We ran r²SCAN on the strontium bismuth vanadium oxide Sr2BiVO6 (space group No. 36) and found that its isochoric specific heat at 298 K is 0.375 J/(g K).

We ran r²SCAN on ordered Mg0.5Cd0.5S (space group No. 122) and found that its isochoric specific heat at 298 K is 0.448 J/(g K).